Ir3Co4 [R3m] (-2% uniaxial strain along [1-100]) was studied in PET-OMat-S (machine-learned potential), where its strain energy per atom equals 6.184 meV atom⁻¹ and its uniaxial stress σ (positive in tension) equals -7.951 GPa.